First-principles data

Within DFT (r2SCAN), an O atom (bonded to 3 In and 1 Zn; 3.69 Å from the defect) at interstitial H (charge -1; as H on metal; nearest metals Zn at 1.6 Å, In at 2.0 Å, Zn at 3.2 Å, Zn at 3.3 Å and In at 3.7 Å) in low-density amorphous InGaZnO4 (5.53 g/cm³) (remark: not checked against measurements; a learned potential made the glass; usually not the lowest form at this charge; without the cell's charged background, about 0.2 eV higher per unit of positive charge; with the core hole its sign may differ) is found to have an initial-state O 1s binding-energy shift (relative to its element's mean in the defect-free film) of 0.20 eV and an initial-state O 1s binding-energy shift (relative to the same atom without the defect) of -0.07 eV.

Within transition-state theory on ωB97M-V//r2SCAN+rVV10, tetrakis(dimethylamido)hafnium adsorbed on a full inhibitor layer of benzotriazole (bound by benzotriazole + OH* → C6H4N3* + H2O; 2.1 per nm²) on amorphous SiO2 with 4.1 OH per nm² (1.45 nm² cell) (remark: not checked against measurements; one patch of a glass that a learned potential made; the slab has a lower form; with estimated vibrations) is found to have a Arrhenius activation energy of molecular desorption (250 °C) of 0.89 eV, a log10 of the rate constant of molecular desorption in s⁻¹ (150 °C) of 8.4, a log10 of the rate constant of molecular desorption in s⁻¹ (250 °C) of 10.5 and a log10 of the rate constant of molecular desorption in s⁻¹ (350 °C) of 11.9.

Within LDA on r2SCAN+rVV10 geometries, a free-standing (011) film of 12 cation layers cut from antipolar orthorhombic (Pbca) HfO2 (indexed on a 10.0 × 5.2 × 5.0 Å cell, bare) (remark: not checked against measurements) is found to have a surface energy (mean of both faces) of 2.07 J/m², an energy relative to the bulk monoclinic (P21/c) phase of 418.5 meV per cation, an energy of the crystal that it was cut from relative to the bulk monoclinic (P21/c) phase of 28.9 meV per cation and a magnitude of the difference between its faces' vacuum levels of 0.00 eV.

An O atom (in OH; bonded to H, and to 3 Mo of the surface) of reacted H2O (split into OH (on Mo) and H (on Mo)) on clean (110) surface of molybdenum (coverage 0.89 per nm²) was studied in RPBE ΔSCF on r2SCAN+rVV10 geometries (remark: not checked against measurements; other products may be lower), where its core-level O 1s binding-energy shift (relative to O bonded to 2 H in gaseous H2O, after adding the adsorbate-free surface's work function) equals -3.10 eV.

Within optB88-vdW//r2SCAN+rVV10, the reaction Cl* + Ge2H6 → H* + GeH2(GeH3)Cl on Si(100)-(2×1), with one Cl on each dimer atom (1.18 nm² cell) (remark: r2SCAN+rVV10 missed its lab check on barriers) is found to have an activation barrier (from the adsorbed state) of 1.42 eV and a transition-state energy (relative to the separated reactants) of 1.08 eV.

Bis(ethylcyclopentadienyl)ruthenium adsorbed on a full inhibitor layer of isopropanol (bound by iPrOH → C3H7O* + ½ H2; 3.8 per nm²) on bare ruthenium(0001) (1.57 nm² cell) was studied in transition-state theory on r2SCAN+rVV10 (remark: not checked against measurements; with estimated vibrations), where its log10 of the rate constant of molecular desorption in s⁻¹ (150 °C) equals 12.0.

Within PBE0-D3(BJ)//ωB97X-D3(BJ), the gas-phase dissociative electron attachment e⁻ + Ga(OH)3 → Ga(OH)2⁻ + OH (remark: not checked against measurements) is found to have a thermochemical threshold energy at 0 K of 2.22 eV.